Computed values

With r2SCAN molecular dynamics, we obtain for the recoil ejection of Br from the surface of Si(100)-(2×1):H surface (one H per dimer atom) after substitution of Br for H at 6.8 sites/nm² (kick along the outward normal to the Br atom, which has 1 Br-Si bond to the surface and is outermost, 1.18 nm² cell at 0 K) (remark: this method missed its lab check on differences between elements' cohesive energies) a recoil ejection threshold of 4.76 eV and a ratio of the recoil energy threshold to the removal energy with atoms held fixed of 1.35.
Calculations on the recoil ejection of F from the surface of initially bare TiN(100), then modified (added F: 22.4 per nm²) (kick along the outward normal to the F atom, which has 1 F-Ti bond to the surface and is outermost, 0.71 nm² cell at 0 K) with r2SCAN molecular dynamics (remark: not checked against measurements) yield a recoil ejection threshold of 5.77 eV and a ratio of the recoil energy threshold to the removal energy with atoms held fixed of 1.09.
Calculations on the recoil ejection of SiCl3 from the surface of H-terminated Si0.5Ge0.5(100)-(2×1) (one H per dimer atom) after addition of 4.9 HCl per nm² (kick along the outward normal to the group SiCl3 as a whole, which has 1 Si-Ge bond to the surface and whose Si lies 1.18 Å below the highest atom, 1.22 nm² cell at 0 K) with r2SCAN molecular dynamics (remark: not checked against measurements; the threshold for a recoil of one of its atoms alone could be quite different) yield a recoil ejection threshold of 3.86 eV and a ratio of the recoil energy threshold to the removal energy with atoms held fixed of 1.41.
Calculations on the recoil ejection of Cl from the surface of initially bare Cu(111), then modified (added Cl: 4.6 per nm²) (kick along the outward normal to the Cl atom, which has 3 Cl-Cu bonds to the surface and is outermost, 0.66 nm² cell at 0 K) with r2SCAN molecular dynamics (remark: this method missed its lab check on differences between elements' cohesive energies) yield a recoil ejection threshold of 3.60 eV and a ratio of the recoil energy threshold to the removal energy with atoms held fixed of 1.04.